Calculated properties

Ruddlesden–Popper Ba3O7Zr2, Ba-site K (KBa), 4e (0, 0, 0.19) / r2SCAN with HSE06 band edges / zero-phonon energy for electron capture at a centre of charge 0: 3.88 eV / lattice relaxation energy for electron capture by the 0 charge state: 1.11 eV / mean phonon energy Eph for capture of an electron by the 0 charge state: 46 meV / lower bound on the HR factor for electron capture at charge 0: 24.2 / classical electron capture barrier ΔEb (initial charge 0): 1.74 eV / emission maximum assuming radiative electron capture by a center of charge 0: 2.78 eV
orthorhombic O3SnSr (Imma), (121) face, 2 O termination above O / r²SCAN / position of filled surface states above the valence band edge: 0.42 eV / energy separation of unfilled surface states below the conduction-band bottom: 0.25 eV / azimuthally averaged tensile surface stress: 0.7 N/m
ZnO (P63mc), Cd migration by the vacancy mechanism, wurtzite, on Zn's site, paired with a vacancy of Zn, charge -2 / HSE06 / 3D migration energy barrier Em: 1.13 eV / maximum saddle-point energy of jumps in which the solute moves: 0.49 eV
SiTe (Cm) / r2SCAN+rVV10 / monolayer EA: 3.66 eV / layer thickness z_max − z_min from atomic coordinates: 4.00 angstrom / bulk layer spacing d: 7.00 angstrom / closest interlayer contact distance: 3.88 angstrom
triclinic Mo2Ni3O11Se (P-1), (010) face, half a plane of O termination above Se, from the bulk band edges / r2SCAN+U / ionisation energy: 7.5 eV
elpasolite F6NaRb2Y, (110) face, half a plane of F termination above Rb2NaYF2 / r²SCAN / position of filled surface states above the valence band edge: 0.66 eV / energy separation of unfilled surface states below the conduction-band bottom: 0.26 eV / azimuthally averaged tensile surface stress: -0.3 N/m
Bi4As2S3 (P-3m1), (0001) surface, ending in S over Bi / r2SCAN+rVV10 / calculated surface band gap: 0.78 eV
α-INTi (Pmmn), N interstitial (N_i) / r2SCAN+rVV10 with HSE06 band edges (remark: further charges may be stable) / zero-phonon energy for electron capture at a centre of charge +1: 0.35 eV / lattice relaxation energy for electron capture by the +1 charge state: 0.47 eV / mean phonon energy Eph for capture of an electron by the +1 charge state: 70 meV / lower bound on the HR factor for electron capture at charge +1: 6.7 / classical electron capture barrier ΔEb (initial charge +1): 0.01 eV
monoclinic La3NiPd (C2/m), (20-1) face, La termination above La, La and Ni / r²SCAN / vertical relaxation of surface lanthanum (negative towards the centre of the slab): -0.14 angstrom
monoclinic CaLa2O6Ti (P21/c), (010) face, O termination above O and LaO, from the bulk band edges / HSE06 / ionisation energy: 6.8 eV
UO2Cl2 (Pnma), F on O's site, site 4c at 0.3 0.25 0.94 / r2SCAN with HSE06 band edges (remark: further charges may be stable) / zero-phonon energy for electron capture at a centre of charge +1: 2.10 eV / lattice relaxation energy for electron capture by the +1 charge state: 0.60 eV / mean phonon energy Eph for capture of an electron by the +1 charge state: 61 meV / lower bound on the HR factor for electron capture at charge +1: 9.8 / classical electron capture barrier ΔEb (initial charge +1): 0.94 eV / emission maximum assuming radiative electron capture by a center of charge +1: 1.50 eV
Ag6W3O8(TeO3)4 (C2/c), Te on W's site, site 8f at 0.16 0.31 0.34 / r2SCAN with HSE06 band edges / zero-phonon energy for electron capture at a centre of charge -1: 2.17 eV / lattice relaxation energy for electron capture by the -1 charge state: 1.18 eV / mean phonon energy Eph for capture of an electron by the -1 charge state: 52 meV / classical electron capture barrier ΔEb (initial charge -1): 0.21 eV / emission maximum assuming radiative electron capture by a center of charge -1: 0.99 eV / full width at half maximum of the emission band at room temperature for electron capture at charge -1: 0.67 eV
hexagonal GaNiZr (P-62m), neutral missing Ga atom (VGa), Ga-rich conditions / r²SCAN / defect formation energy: 3.0 eV
LiAg2PS4 (I-42m), self-trapped hole / r²SCAN (remark: no self-trapped carrier was found) / stabilisation energy of the self-trapped state: 0.00 eV
monoclinic HfO2 (P21/c), Y on Hf's site next to interstitial Cu / HSE06 / pair binding energy for EF = Ev + Eg/2 (positive if bound): 0.34 eV / pair binding energy for n-type limit, EF = Ec (positive if bound): 0.00 eV / pair binding energy for neutral pair from neutral constituents (positive if bound): 4.87 eV
Cu2ScGaO4 (P-3m1), Ga on Sc's site / r2SCAN with HSE06 band edges / donor level (+/0) above Ev: 0.13 eV / donor level (+/0) below Ec: 2.39 eV
Zr6ON2 (Pnnm), (010) surface, ending in 3 Zr over ON2 / r²SCAN / WF: 3.3 eV
orthorhombic Cl3Hg2KO3S (Cmc21) / r2SCAN+rVV10 / nearest-neighbour S–O distance: 1.46 angstrom / nearest-neighbour Hg–Cl distance: 2.32 angstrom / nearest-neighbour Hg–S distance: 2.39 angstrom / nearest-neighbour K–O distance: 2.61 angstrom
tetragonal Ag3AuY4 (P4/mmm), (100) face, half a plane of Y termination above Ag3Au / r²SCAN / azimuthally averaged tensile surface stress: 0.6 N/m
monoclinic B3HoLi6O9 (P21/c), O-site N (NO), 4e (0.35, 0.69, 0.16) / r2SCAN with HSE06 band edges / unpaired-spin count for q = +1: 0.00 / unpaired-spin count for q = 0: 1 / unpaired-spin count for q = -1: 0.00
Na2MgPb (P63/mmc), (10-10) surface, ending in half a plane of Mg over Na2Pb / r²SCAN / surface energy per unit area: 0.5 J/m2
monoclinic GeMnS4 (C2/m), (100) face, 2 S termination above MnGe, from the bulk band edges / r2SCAN+rVV10 / ionisation energy: 6.4 eV
BiPO4 (P21/m), Bi vacancy / HSE06 (remark: further charges may be stable) / transition level (+/-) above Ev: 1.01 eV / transition level (+/-) below Ec: 4.28 eV / transition level (-/3-) above Ev: 1.58 eV / transition level (-/3-) below Ec: 3.71 eV
trigonal Te6Zr5 (P-3m1), neutral missing Te atom (VTe), 6i, frac. coords. 0.11 0.89 0.29, μ_Te at the Te-rich limit / r2SCAN+rVV10 / defect formation energy: 3.9 eV
diamond cubic Si (Fd-3m), As–vacancy complex (AsSi–VSi) / r²SCAN / E(d = 3.85 Å) − E(nearest pair) for q = +1 (lowest found): 0.84 eV / E(d = 4.52 Å) − E(nearest pair) for q = +1 (lowest found): 0.88 eV / E(d = 5.45 Å) − E(nearest pair) for q = +1 (lowest found): 0.90 eV
MgNa2O12Si5 pyroxene, missing Na atom (VNa), 2e (0, 0.05, 0.25) / r2SCAN with HSE06 band edges (remark: further charges may be stable) / acceptor level (0/-) above Ev: 1.80 eV / acceptor level (0/-) below Ec: 5.20 eV
trigonal AlGeTe3 (P-31m), (10-13) face, Te termination above Te, half a plane of Ge, Te, Al, Te and Te / r2SCAN+rVV10 / position of filled surface states above the valence band edge: 0.15 eV / azimuthally averaged tensile surface stress: 0.2 N/m
cubic Ba2O6TeZn (Fm-3m), (110) face, 2 O termination above Ba2ZnTeO2 / r²SCAN / vertical relaxation of surface oxygen (negative towards the centre of the slab): -0.13 angstrom
beta-Si3N4 (P63/m), vacancy of N next to a vacancy of Si / HSE06 (remark: v_Si(-4) may not be converged; v_Si can rearrange into a lower defect) / pair binding energy for n-type limit, EF = Ec (positive if bound): -1.01 eV
rhombohedral FeRhSb2Ti2 (R3m), (01-12) face, 2 Sb termination above FeRh and, on the other side, 2 Ti termination above FeRh / r²SCAN / average surface energy: 1.66 J/m2 / mean tensile surface stress τ (in-plane average): 0.6 N/m
CdZnTe2 (P3m1), Te on Cd's site / r2SCAN+rVV10 with HSE06 band edges (remark: further charges may be stable) / double donor level (2+/+) above Ev: 0.10 eV / double donor level (2+/+) below Ec: 1.59 eV / donor level (+/0) above Ev: 0.45 eV / donor level (+/0) below Ec: 1.24 eV / transition level (0/2-) above Ev: 1.14 eV / transition level (0/2-) below Ec: 0.55 eV
antifluorite Cl6K2Pt (Fm-3m), Cl interstitial (Cl_i), in equilibrium with the host's decomposition products / r2SCAN+rVV10 with HSE06 band edges (remark: further charges may be stable) / defect formation energy with EF halfway between the VBM and CBM: 2.33 eV